Calculated properties

Cl impurity at the Σ9 (114)[1-10] symmetric tilt grain boundary in face-centered cubic Cu (one segregated atom for every 1.08 nm² of boundary) was studied in GGA-PBEsol (remark: the same calculation in r2SCAN missed its lab check), where its segregation energy at the preferred site with respect to the substitutional position in bulk Cu (negative = exothermic) equals -0.48 eV.